Formula	Symmetry	Case	Method	Remark	Result
ScAl3	R-3m	(01-12) surface, ending in Al over Sc	DFT (r2SCAN)	-	WF 4.2 eV
O7 Sr2 V2	C2/m	(010) face, Sr termination above 2 O, from the bulk band edges	DFT (r2SCAN)	-	ionisation energy 5.5 eV
CuSc0.233Ga0.767O2	R-3m	random alloy	DFT (r2SCAN)	-	average Sc–O bond length 2.10 angstrom; average Ga–O bond length 2.00 angstrom
β-Si3N4	P63/m	B on Si's site next to P on Si's site	hybrid DFT (HSE06)	some electrons of B_Si–P_Si(-4) may be the host's own; B_Si–P_Si(-4) may not be converged	metastable (3-/4-) charge transition level above the VBM 5.58 eV; metastable (3-/4-) charge transition level below the CBM 0.20 eV